Simulation summary

Calculations on the reaction Ru(tmm)(CO)3 → Ru(CO)3* + tmm* (Ru(tmm)(CO)3 = tricarbonyl(trimethylenemethane)ruthenium) at a full inhibitor layer of hexanethiol (bound by HexSH → C6H13S* + ½ H2; 6.1 per nm²), less one molecule per cell, on clean (111) surface of copper (cell footprint 1.48 nm²) with rev-vdW-DF2//r2SCAN+rVV10 (remark: not checked against measurements; a surface atom is drawn up, over an unknown barrier; from a constrained structure, not a true saddle) yield a ΔETS (vs. separated reactants) of 3.76 eV, a ΔE‡ (from the adsorbed state) of 4.25 eV and a shift of the transition-state energy by the inhibitor, inhibited less uninhibited surface, each at its best site of 3.76 eV.
With DFT-r2SCAN, we obtain for SnS-structured monolayer GeS (armchair-direction strain of -2%, laterally clamped, geometry optimization from a polar state) (remark: not checked against measurements) a computed electronic band gap of 1.98 eV.
With DFT-r2SCAN, we obtain for an In atom (bonded to 6 O; 3.25 Å from the defect) at interstitial H (charge -1; as a hydroxyl; nearest metals Ga at 2.4 Å, In at 2.5 Å, Ga at 3.0 Å, In at 3.3 Å and Ga at 3.3 Å) in amorphous In-Ga-Zn-O (In:Ga:Zn = 1:2:1) (remark: such values missed their lab check, which had only other elements; a learned potential made the glass; metals trap two of the electrons, and in HSE06 such forms are almost never as stable as charge +1; includes a lasting rearrangement of the glass) a C_Q(¹¹⁵In) of -81 MHz and a quadrupolar asymmetry parameter ηQ of 0.81.
With r2SCAN ΔSCF on r2SCAN+rVV10 geometries, we obtain for a C atom (in COS; bonded to O and S, and to Si of the surface) of reacted COS (inserted into a surface Si-Si bond) on 2×1-reconstructed Si(100) slab with both atoms of every dimer singly H-terminated (adsorbed at a surface density of 0.85 × 10¹⁴ per cm²) (remark: its lab check passed, but had no case like this; other products may be lower; less sure, as electrons probably drifted into a level that the hole pulls down) a C 1s core-level binding energy (CLBE, from the surface's pre-adsorption vacuum level, aligned to one measured peak) of 291.18 eV.
With r2SCAN on an unrelaxed geometry taken from a crystal, we obtain for gaseous Mo2Cl10 (from the crystal with space group P-1, 1 formula unit per primitive cell) an energy of the broken-symmetry S = 0 state relative to the S = 1 state of 1.0 kJ/mol, an energy of the S = 0 state relative to the S = 1 state of 77 kJ/mol, an energy of the S = 2 state relative to the S = 1 state of 183 kJ/mol and an energy of the S = 3 state relative to the S = 1 state of 366 kJ/mol.
Calculations on gaseous Rh(PF3)4⁻ (singlet, anion of: tetrakis(trifluorophosphine)rhodium) with ωB97X-D3(BJ) yield a Rh–P interatomic distance (central atom to ligand) of 2.165 Å, a smallest angle between two Rh–P bonds at the same Rh atom of 109 deg and a largest P–Rh–P bond angle of 110 deg.
With DFT-HSE06, we obtain for Al on In's site with added H near the interface of amorphous HfO2 on amorphous In2O3 (0.3 Å into the amorphous In2O3 from interface 1) (remark: one site in one model) a net spin magnetic moment in charge state +1 of 0.00 μ_B.
With r2SCAN-D4//ωB97X-D3(BJ), we obtain for the gas-phase dissociative electron attachment e⁻ + SiMe3(NH2) → SiMe3 + NH2⁻ (remark: not checked against measurements) a thermochemical threshold Eth(0 K) of 3.81 eV.